First-principles data

Compound	Symmetry	Case	Method	Result
spinel CoCr2O4	Fd-3m	(110) surface, ending in half a plane of O over half a plane of Cr, half a plane of O and CoCrO2	r²SCAN+U	E − E_VBM of occupied surface states 0.83 eV; lowest empty surface level below the bottom of the conduction band 0.74 eV; half the trace of the surface stress tensor (tensile positive) -0.4 N/m
Y2GeO5	C2/c	neutral Y vacancy, site 8f at 0.04 0.24 0.46, Y-rich	r²SCAN	energy of formation with atoms fixed at their unrelaxed positions 16.51 eV; change in net magnetic moment 1 Bohr magnetons
stannite-type CZSiS	-	Li-on-Zn substitution, at the allowed chemical potentials that minimize its formation energy	r²SCAN with HSE06 band edges	defect formation energy with EF halfway between the VBM and CBM -0.34 eV
Ni3CoSi8	Pm-3m	neutral Ni vacancy defect, in the nickel-rich limit	r²SCAN	energy of formation with atoms fixed at their unrelaxed positions 3.26 eV; change in net magnetic moment 0.0 Bohr magnetons